With RPBE, we obtain for Os<sub>3</sub>Ru/Os(0001) under +2% strain at 400 °C and 1 Pa (remark: counted from water less hydrogen) an energy of adsorbed oxygen of -0.36 eV.
With PBE, we obtain for Cu/Rh(111) under +2% strain at 400 °C and 10000 Pa (remark: counted from water less hydrogen) an energy of adsorbed oxygen of 0.62 eV.
With PBE, we obtain for the Pt(111) surface under −2% strain at 180 °C and 100 Pa (remark: counted from water less hydrogen) an energy of adsorbed oxygen of 1.36 eV.
Calculations on Ag<sub>3</sub>Pd/Ag(111) under −2% strain at 25 °C and 100 Pa with PBE (remark: counted from water less hydrogen) yield an energy of adsorbed oxygen of 2.03 eV.